DFT results

Formula, Space group, Case, Theory, Remark, Result
Au3Ag6In2, -, "thin film exposing the (001) face, about 10 Å thick (on the ordered crystal's own axes), with Co for the outermost Ag", HISS, doubtful, work function 4.24 eV
GaSF, No. 58, "two-dimensional (2D) nanosheet, 4 layers", HSE06+D3, -, cleavage energy 0.31 J/m2
Co2PtNiCu4, P3m1, -, optB88-vdW, -, net moment 0.42 μB/atom
Ti3Ta2NbRu6, No. 107, "neutral titanium antisite on the ruthenium site (site 2 of 3), 24-atom cell, from the pure elements", r²SCAN, -, defect formation energy 0.10 eV
In5P3Sb2, C2, -, PBEsol, -, volume 28.7 Å³/atom
Mg4Ag3, No. 148, -, r²SCAN, doubtful, density of states within about 0.4 eV of the Fermi level 0.303 states/eV per atom
MoW2O8, No. 38, -, r²SCAN, -, density of states within about 0.4 eV of the Fermi level 0.280 states/eV per atom
Sr2In, No. 157, "mercury at the indium position (6-fold site), 1 in 9", OFR2, doubtful: it includes the strain energy of another functional's geometry, substitution energy 0.04 eV
EuZn2Ga2, P4/nmm, -, r²SCAN, doubtful, density of states within about 0.4 eV of the Fermi level 1.337 states/eV per atom
Cd3HgSe4, Pmn21, "As substituting for Se (site 1 of 3), 1 in 16", r²SCAN, -, substitution energy 2.03 eV
Sc2Zn2Sn, No. 127, "(100) surface plane, 10.2 Å film", r2SCAN+SOC, -, work function 3.51 eV
Ti6Ir7Al16, Fm-3m, "Au substituting for Ir (site 1 of 2), 1 in 7", LAK, -, density of states within about 0.4 eV of the Fermi level 0.378 states/eV per atom
YPd4P2, No. 136, "neutral palladium antisite on the phosphorus site, 28-atom cell", MS1, -, density of states within about 0.4 eV of the Fermi level 0.547 states/eV per atom
SrAuZn2Sn, No. 107, "germanium at the tin position, 11.1% Ge", r²SCAN, -, density of states within about 0.4 eV of the Fermi level 0.330 states/eV per atom
Fr2N2Br, No. 12, "(010) surface plane, 7.4 Å film", r²SCAN, -, surface energy 0.16 J/m2
BaNiSi, No. 64, "(001) surface plane, 11.3 Å film", r²SCAN, -, mean distance to the nearest neighbour 2.565 Å; distance between the film's outermost nuclei 9.900 Å; shortest distance between two atoms 2.123 Å
MnFeNi2, Pmmm, -, PBEsol, not the ground state, volume 10.6 Å³/atom
Pt2Si, No. 157, "cobalt at the platinum position (4-fold site), 1 in 18", PBEsol, -, lattice constant a 6.465 Å; lattice constant c 3.573 Å; mean distance from the doped site to its 4 nearest neighbours 2.312 Å; change in volume per atom -1.268 %
HP3-SiS2, -, "zinc at the silicon position, 1 in 8", HSE06, -, calculated widest gap near the Fermi level 3.333 eV; calculated gap between filled and empty levels 0.731 eV; net spin moment of the cell 2 μB; largest spin moment on one atom 0.282 μB
ScCu2InO4, No. 12, "titanium at the scandium position, 1 in 4", HSE06, -, calculated gap between filled and empty levels 1.511 eV; net spin moment of the cell 1 μB; largest spin moment on one atom 0.783 μB
MnTa2F12, -, "neutral F vacancy (site 6 of 6) in a sheet, 30-atom cell", PBEsol, -, net spin moment of the cell 11 μB; largest spin moment on one atom 4.334 μB
YGa5Al, No. 123, -, LDA, -, density of states within about 0.4 eV of the Fermi level 0.384 states/eV per atom
CaLa2Ag5Au, Amm2, -, vdW-DF2, -, density of states within about 0.4 eV of the Fermi level 0.692 states/eV per atom
NbW3, Fm-3m, "(110) surface, 4.5 Å film", WC, -, density of states within about 0.2 eV of the Fermi level 0.980 states/eV per atom
TlNbOF4, No. 5, "(100) surface plane, 9.3 Å film", HLE16, -, ionization energy 9.84 eV
TaNb3As2P2, No. 5, "neutral vacancy on the arsenic sublattice (site 1 of 2), 32-atom cell, from the pure elements", HSE06, doubtful: it includes the strain energy of another functional's geometry, defect formation energy 4.47 eV
GaAlPAs, No. 25, -, HSE06, -, calculated widest gap near the Fermi level 1.912 eV; calculated gap between filled and empty levels 1.912 eV
AgAlSnSe4, No. 74, "neutral vacancy on the tin sublattice, 28-atom cell, from the pure elements", TPSS, doubtful: it includes the strain energy of another functional's geometry, defect formation energy 3.56 eV
CdSn7O8, No. 38, "neutral vacancy on the tin sublattice (site 5 of 5), 32-atom cell", r2SCAN+D3(BJ), -, mean outward shift of the defect site's first shell of neighbours 0.154 Å; largest shift of a host atom 0.173 Å
Ti9Zn3CN2, P-3m1, -, HSE06, -, density of states within about 0.4 eV of the Fermi level 0.457 states/eV per atom
ScAl2Si, No. 119, -, r²SCAN, -, density of states within about 0.4 eV of the Fermi level 0.334 states/eV per atom
ScTiCo2, No. 123, "yttrium at the scandium position, 1 in 8", r²SCAN, doubtful, substitution energy 0.89 eV